Calculated properties

Calculations on Cd_C in β-SiC (charge state +1, 3 unpaired electrons, free-carrier scattering neglected, defect concentration 1 × 10²⁰ cm⁻³) with r2SCAN + T-matrix and Boltzmann transport (remark: this method missed its lab check on dopants that give free carriers; leaves out scattering by the defect's spin or reorientation; may not be converged in the phonon mesh) yield a lattice thermal conductivity κL at 300 K in the mass-only approximation for defect scattering of 199 W m-1 K-1.

With HSE06 (partly with r2SCAN force constants) + T-matrix and Boltzmann transport, we obtain for Asᵢ in corundum (Al₂O₃) (q = +3, defect density 1×10²⁰ cm⁻³, without phonon-carrier scattering) (remark: the same calculation in r2SCAN missed its lab check on dopants that give free carriers; the defect's scattering is probably a little low) a phonon thermal conductivity normal to the c-axis at 300 K of 24.2 W m-1 K-1 and a c-axis lattice thermal conductivity κL at 300 K of 25.3 W m-1 K-1.